Simulation summary

Crystal & Symmetry & Case & measured & Theory & Remark & Result \\
\hline
WC-type molybdenum phosphide & - & - & - & PBE & - & formation energy per atom -0.7 eV/atom \\
triclinic NO$_2$ (nitrogen dioxide) & P$\bar{1}$, No. 2 & - & NO2 (solid, Im-3): density 1.979 g/cm³ (78 K) & r²SCAN+D4 & - & calculated density 1.97 g/cm³; energy relative to the most stable decomposition products 12 meV per atom \\
Sr2CuAlO4 & P21/m & - & - & r²SCAN+rVV10 & - & total magnetic moment per atom 0.0 μ_B/atom \\
tetragonal ordered In$_{0.5}$Al$_{0.5}$P & I$\bar{4}$2d, No. 122 & - & - & r²SCAN+rVV10 & - & volume 23 Å³ per atom \\
monoclinic Y$_2$MgFeO$_6$ & P2$_1$/c, No. 14 & - & - & PBE & - & volume 11 Å³ per atom \\
orthorhombic NaYMn$_2$O$_6$ & Pmc2$_1$, No. 26 & - & - & r2SCAN & - & formation energy per atom -2.5 eV/atom \\
cubic Mg$_2$NiIr & Fm$\bar{3}$m, No. 225 & - & - & r2SCAN & - & total magnetic moment per atom 0.0 μ_B/atom \\
In4SbAs3 & I-42m & - & - & r²SCAN+rVV10 & - & volume 30 Å³ per atom \\
tetragonal Na$_2$MgC$_4$ & P4$_2$/nmc, No. 137 & - & - & DD-r²SCANH & - & DD-r2SCANH minimum direct gap minus fundamental gap 0.22 eV \\
monoclinic CoFe$_4$VO$_8$ & C2/m, No. 12 & - & - & r2SCAN & - & volume 10 Å³ per atom \\
SrCoIr & Imma & no spin & - & r2SCAN & - & calculated density 10.65 g/cm³; atomization energy per atom 4.41 eV/atom; density of states at the Fermi level 1.513 per eV per atom \\
Er3Re2Si3 & P63/mcm & - & - & r2SCAN & 4f moments left out & total magnetic moment per atom 0.0 μ_B/atom \\
monoclinic ZrCu$_2$Zn$_3$P$_4$ & P2/m, No. 10 & - & - & r2SCAN & - & G 46 GPa; modulus of elasticity 119 GPa \\
orthorhombic MgCoAl$_2$ & Cmcm, No. 63 & - & - & PBE & - & calculated density 3.61 g/cm³; energy relative to the most stable decomposition products 104 meV per atom; atomization energy per atom 3.60 eV/atom; density of states at the Fermi level 0.53 per eV per atom \\
trigonal BaAl$_2$S$_4$ (barium thioaluminate) & P3$_1$21, No. 152 & - & - & r2SCAN & - & total magnetic moment per atom 0.0 μ_B/atom \\
rhombohedral MgW$_3$H$_5$ & R3m, No. 160 & - & - & r2SCAN & - & formation energy per atom 0.1 eV/atom \\
Hf3Mo2Si3 & P63/mcm & - & - & r2SCAN & - & formation energy per atom -0.7 eV/atom \\
orthorhombic KMn$_2$Ta$_2$N$_5$ & Cmc2$_1$, No. 36 & - & - & r²SCAN+rVV10 & - & calculated energy band gap 1.6 eV \\
cubic ordered Ba$_{0.5}$Ca$_{0.5}$ & Pm$\bar{3}$m, No. 221 & - & - & PBE & - & volume 53 Å³ per atom \\
rhombohedral KMnF$_4$ (potassium tetrafluoromanganate(III)) & R$\bar{3}$, No. 148 & - & - & PBE & - & total magnetic moment per atom 0.7 μ_B/atom \\
Ba3Cr2S6 & R-3m & - & - & r2SCAN & - & volume 26 Å³ per atom \\
cubic KGeBr$_3$ (potassium germanium bromide) & P2$_1$3, No. 198 & - & - & r2SCAN & - & volume 38 Å³ per atom \\
CrTa2O6 & P42/mnm & - & - & r2SCAN & - & total magnetic moment per atom 0.0 μ_B/atom \\
cubic LiTaFe$_2$H$_6$ & Fm$\bar{3}$m, No. 225 & - & - & r2SCAN & - & volume 7 Å³ per atom \\